Simulation summary

At the PET-MAD-S 1.6 (machine-learned potential) level, ordered Mg0.2Hg0.8S0.2Te0.8 [Imm2, No. 44] (remark: without LO-TO splitting) shows a highest zone-center phonon of 300 cm⁻¹.
According to PET-OMat-S (machine-learned potential), AlSc3Ru2 [P4/mmm, No. 123] (remark: without LO-TO splitting) has a highest zone-center phonon of 306 cm⁻¹.
According to PBEsol, Ga3Al2P4N [R3m, No. 160] (remark: without LO-TO splitting) has a highest zone-center phonon of 584 cm⁻¹.
According to PET-OMat-S (machine-learned potential), La2Ir2Ni [Immm, No. 71] ((001) plane strained biaxially by +4.5%, remaining dimensions unchanged) (remark: without LO-TO splitting) has a highest zone-center phonon of 171 cm⁻¹.